First-principles data

Q: What does DFT-PBE give for Rh2Si (space group Pnma, orthorhombic)?
A: The compression modulus is 225 GPa.

Task: estimate the DFT-r2SCAN result for PaScRu2 (space group Fm-3m, cubic).
Answer: volume per atom 18.4 Å³/atom

Task: estimate the DFT-HSE06 result for NaPrMn2O6 (space group R32, rhombohedral).
Answer: density 5.94 g/cm^3

Task: estimate the DFT-r2SCAN result for Cu3MnO5 (space group C2221, orthorhombic).
Answer: volume per atom 9.6 Å³/atom

Q: What does DFT-r2SCAN give for Hg3Au2S4 (space group Pban, orthorhombic)?
A: The theoretical E_gap is 1.70 eV.

Q: What does DFT-r2SCAN give for Sc2Ni2Si (space group Immm, orthorhombic)?
A: The volume per atom is 15.3 Å³/atom.

Q: What does DFT-r2SCAN give for Mn3GaH (space group P4mm)?
A: The highest magnetic moment on any atom is 2.79 Bohr magnetons, the magnetization is 0.00 T, the spin polarization ratio at the Fermi energy (absolute value) is 0.0 % and the lowest energy among non-FM spin configurations, referenced to FM is -40 meV per magnetic atom.

Q: What does DD-r2SCANH give for B3 AlP?
A: The theoretical E_gap is 2.59 eV.
Measurements on AlP (F-43m) find a band gap of 2.45 eV (zincblende, 298 K, indirect).

Task: estimate the DFT-r2SCAN result for Nb3InH (space group Ama2, orthorhombic).
Answer: density 8.43 g/cm^3, E_compound − E_competing phases 20 meV/atom, energy of cohesion 4.96 eV atom⁻¹ and DOS at EF 1.01 per eV per atom

Task: estimate the r2SCAN+U result for FeSbO4 (space group Cmmm).
Answer: G-modulus 103 GPa and Young's modulus E 265 GPa

Q: What does DFT-PBE give for Sr2Pt2In (space group C2/c, monoclinic)?
A: The density is 8.77 g/cm^3, the E_compound − E_competing phases is -27 meV/atom, the energy of cohesion is 4.14 eV atom⁻¹ and the DOS at EF is 0.40 per eV per atom.

Q: What does DFT-r2SCAN give for RbAl(SeO4)2 (space group C2/m)?
A: The density is 3.45 g/cm^3, the E_compound − E_competing phases is 87 meV/atom and the energy of cohesion is 4.09 eV atom⁻¹.

Q: What does DFT-HSE06 give for SrBe2As2 (space group P-3m1)?
A: The theoretical E_gap is 1.14 eV.

Q: What does DFT-HSE06 give for Eu2AlTaO6 (space group R-3, rhombohedral)?
A: The HSE06 band gap is 1.97 eV.

Q: What does DFT-r2SCAN give for CeMgNi4 (space group F-43m)?
A: The density is 7.86 g/cm^3, the E_compound − E_competing phases is -40 meV/atom, the energy of cohesion is 4.38 eV atom⁻¹ and the DOS at EF is 0.28 per eV per atom.

Task: estimate the DFT-r2SCAN result for LuPt2Cd (space group Fm-3m).
Answer: net magnetic moment μ 0.00 μ_B/atom

Q: What does DFT-r2SCAN give for Sr4CrOsTc2O12 (space group P-1, triclinic)?
A: The highest magnetic moment on any atom is 2.23 Bohr magnetons, the magnetization is 0.00 T and the lowest energy among non-FM spin configurations, referenced to FM is -308 meV per magnetic atom.

Q: What does r2SCAN+rVV10 give for Na2CdGeSe4 (space group Pc, monoclinic)?
A: The volume per atom is 28.3 Å³/atom.

Task: estimate the r2SCAN+rVV10 result for ordered K0.5Na0.5CuO2 (space group Pmmn, orthorhombic).
Answer: Debye average elastic wave velocity (vm) 2.13 km/s, max. P-wave velocity VP over all directions 8.51 km/s, minimum acoustic velocity v_min over all propagation directions 1.31 km/s, polycrystalline acoustic impedance 16.8 MRayl and κ_min (Cahill, 300 K) 0.81 W/m·K

Q: What does DFT-r2SCAN give for Ra2BaUO6 (space group P1, triclinic)?
A: The E_f is -3.19 eV atom⁻¹.

Q: What does r2SCAN+rVV10 give for Ba(OH)Cl·2H2O (space group Amm2)?
A: The net magnetic moment μ is 0.00 μ_B/atom.

Q: What does DFT-r2SCAN give for CsInO2 (space group C2/c)?
A: The density is 4.69 g/cm^3, the E_compound − E_competing phases is 122 meV/atom and the energy of cohesion is 3.75 eV atom⁻¹.

Task: estimate the DFT-r2SCAN result for Eu2PtBi (space group Cmcm).
Answer: net magnetic moment μ 0.00 μ_B/atom

Q: What does DFT-r2SCAN give for TcMn6Ir6 (space group Immm)?
A: The density is 14.65 g/cm^3, the E_compound − E_competing phases is 41 meV/atom, the energy of cohesion is 5.66 eV atom⁻¹ and the DOS at EF is 0.57 per eV per atom.